Computed values

amorphous SiO2 with 4.1×10¹⁴ OH/cm², reaction O-H* + SiMe3(OMe) → O-SiMe3* + MeOH (SiMe3(OMe) = methoxytrimethylsilane), surface cell area 1.45 nm², p = 10 Pa
functional: transition-state theory on rev-vdW-DF2//r2SCAN+rVV10
remark: this method missed its lab check on sticking probabilities; one patch of a glass that a learned potential made; the slab has a lower form
activation energy for reaction out of the adsorbed state from the Arrhenius equation at 250 °C: 1.44 eV
common logarithm of the forward reaction rate coefficient (per second, from the adsorbed state) at 250 °C: -2.4
log10 of the backward rate constant (s⁻¹) at 250 °C: -0.8
base-10 logarithm of the reactive sticking coefficient, 250 °C: -12.2